Calculated properties

* amorphous SiO2 with 4.1 OH per nm², reaction O-H* + butanal → O-(butanal·H)*, 1.45 nm² cell, gas at 10 Pa: transition-state theory on HSE06-D3(BJ)//r2SCAN+rVV10 (remark: r2SCAN+rVV10 missed its lab check on sticking probabilities; one patch of a glass that a learned potential made; the product can fall back, so it assumes a further step that takes 1 s; the slab has a lower form) log10 of the site-normalised net rate (s⁻¹) at 150 °C, parallel reactions not considered -6.7, log10 of the site-normalised net rate (s⁻¹) at 250 °C, parallel reactions not considered -8.0, log10 of the site-normalised net rate (s⁻¹) at 350 °C, parallel reactions not considered -9.1, log10 of the site-normalised net rate (s⁻¹) at 450 °C, parallel reactions not considered -9.8